Simulation summary

bare W(110), surface W atom (bonded to 10 W, and to O and C of the adsorbate; level with the adsorbate-free surface's top heavy atom; one of 3 alike) beside intact adsorbed tricarbonyl(2,3-dimethylbutadiene)ruthenium, coverage 0.88 per nm² | r2SCAN ΔSCF on r2SCAN+rVV10 geometries (remark: its lab check passed, but had no case like this; at best metastable, as a reacted form is lower) | W 4f7/2 core-level binding energy relative to EF (calibrated against one experimental peak): 31.38 eV | ΔBE(W 4f7/2) vs. the substrate peak: -0.01 eV | initial-state part of BE(W 4f7/2) − BE(substrate W 4f7/2): 0.09 eV | W 4f7/2 core-level shift from the substrate line (final-state part only): -0.10 eV